Calculated properties

r²SCAN+rVV10 gives HfTaSe (space group P4/nmm) a shear modulus of 53 GPa and a Young's modulus of 130 GPa.
r2SCAN gives orthorhombic La-123 an energy of formation of -2.03 eV/atom.
the study of a defect (r²SCAN, against HSE06's band edges) gives Ge incorporated on the Bi sublattice in La$_{4}$Bi$_{2}$O$_{9}$ (space group P1) a defect's formation energy in mid-gap, under the growth that favours it of 1.19 eV.
r²SCAN+rVV10 predicts that Hf$_{2}$Ti$_{3}$N$_{4}$ (space group P-3m1) has a density of 9.02 g/cm³, an energy above competing phases of 63 meV/atom, a cohesive energy of 7.06 eV/atom and a states at Fermi level of 0.38 per eV per atom.
RPBE gives ordered Hf$_{0.8}$Zr$_{0.2}$N (space group I4/m) an adsorption energy of N by RPBE of 0.31 eV.
Measurements on K3SnSe3 (monoclinic) find a density of 3.395 g/cm³ (203 K, X-ray density). r2SCAN predicts that K$_{3}$SnSe$_{3}$ (space group P2$_{1}$/c) has a density of 3.32 g/cm³, an energy above competing phases of -14 meV/atom and a cohesive energy of 3.10 eV/atom.
r2SCAN gives Zr$_{2}$V$_{3}$Ni (space group P6$_{3}$/mmc) a density of 6.85 g/cm³, an energy above competing phases of 27 meV/atom, a cohesive energy of 5.13 eV/atom and a states at Fermi level of 0.78 per eV per atom.
r²SCAN+rVV10 gives RhAu$_{7}$(331) (space group Fm-3m) a surface energy of 1.56 J/m2.